We ran r2SCAN meta-GGA on BaGeF6 (space group R-3m) and found that its me* is 0.62 m0.

When tetragonal Zr2AuGa (space group P4/mmm) is calculated with r2SCAN meta-GGA, the stiffness coefficient c11 is 130 GPa, the stiffness coefficient c12 is 129 GPa, the stiffness coefficient c13 is 109 GPa, the stiffness coefficient c33 is 191 GPa, the stiffness coefficient c44 is 82.4 GPa and the stiffness coefficient c66 is 37.7 GPa.